Calculated properties

α-quartz SiO₂(0001) (9.7 geminal silanols nm⁻²), band of the O-H stretch of hydrogen-bonded OH bonded to Si (the higher in wavenumber of 2 such; one mode per cell) at the reacting site after the step O-H* + SiMe3(NMe2) → O-SiMe3* + HNMe2, lateral cell size 1.4 nm² | r2SCAN+rVV10 (remark: such values missed their lab check in r2SCAN+rVV10; the product may have lower forms; rough for a hydrogen-bonded group) | anharmonic wavenumber (Morse estimate): 3271 cm-1
shorted parallel-plate capacitor made of (0001)-oriented WZ ZnO and (111)-oriented, hafnium-terminated HfN electrodes, 8 cation planes thick, rock-salt HfN strained to fit the film, single domain, planes counted from the interface that the polarization points away from | r2SCAN+rVV10 (remark: not checked against measurements; an interface reacted) | density of states at the Fermi level in cation plane 7: 0.047 per eV per cation | density of states at the Fermi level in cation plane 8: 0.18 per eV per cation